Calculated properties

clean (111) facet of Cu, reaction SiH3(NSi2H6) → SiH2(NSi2H6)* + H* at a full inhibitor layer of aniline (bound by aniline → C6H6N* + ½ H2; 5.4 per nm²), less one molecule per cell,, 1.48 nm² cell by r2SCAN+rVV10 (remark: an unconfirmed saddle) → transition-state Si–H distance (reacting atoms) 1.90 Å, transition-state H–Cu distance (reacting atoms) 1.57 Å